Calculated properties

intermetallic PtAl4 [Cmmm] by r2SCAN meta-GGA -> formation energy -0.50 eV/atom